First-principles data

When Li replacing Zn in cubic zinc dioxide (substituted fraction x = 1/16) is calculated with HSE06 (remark: doubtful: it includes the strain energy of another functional's geometry), the substitution energy E$_{sub}$ is 0.48 eV.